Computed values

* hexagonal GdPtP (space group P-6m2, No. 187): HSE06 calculated E$_{g}$ 0.00 eV